{"compound": "BaSnPo2", "space_group": "R-3m", "method": "GGA-PBE", "volume [Å3/atom]": 41}
{"compound": "Ba₂CuO₆Re", "space_group": "Imm2, orthorhombic", "system": "spin-unpolarized", "method": "r2SCAN meta-GGA", "volume [Å3/atom]": 14}
{"compound": "Al₇Ni₃O₂₄Yb₆", "space_group": "C2/c, monoclinic", "method": "r2SCAN+U", "volume [Å3/atom]": 11}
{"compound": "BrFrI", "space_group": "I4/mmm, tetragonal", "method": "r2SCAN meta-GGA", "volume [Å3/atom]": 52}